First-principles data

When N on O's site next to a vacancy of O in α-Al2O3 [R-3c] (net spin 0 μB at charge +3 and 1 μB at charge +2, in a metastable form at charge +2) is calculated with DFT-r2SCAN (remark: it has rearranged away from the named sites), the mass-weighted structural difference ΔQ = (Σ mi ΔR_i²)^½ between charge states +3 and +2 is 6.06 amu^½ Å and the maximum displacement of any atom between the q = +3 and q = +2 geometries is 1.32 Å. We ran HISS on Si on Hf's site next to a vacancy of O in monoclinic HfO2 [P21/c] (on the O site with 3 Hf neighbours at a mean 2.08 Å, net spin 0 μB at charge -2 and 1 μB at charge -3, in a metastable form at charge -3) (remark: it has rearranged away from the named sites; one charge is never the lowest (negative U)) and found that its mass-weighted structural difference ΔQ = (Σ mi ΔR_i²)^½ between charge states -2 and -3 is 5.01 amu^½ Å and its maximum displacement of any atom between the q = -2 and q = -3 geometries is 0.37 Å.